Simulation summary

When CH<sub>3</sub>CHCHN(CH<sub>3</sub>)CH<sub>3</sub> adspecies on the Al termination of Ni<sub>2</sub>Al<sub>3</sub>(10-11) is calculated with rev-vdW-DF2, the ΔZPE_ads is 0.03 eV, the q<sub>ads</sub> (Bader) is -1.50 e, the ΔΦ<sub>ads</sub> at an area of 1.21 nm² per adsorbate is -0.49 eV and the harmonic ν<sub>max</sub> of the adsorbate is 3017 cm^-1.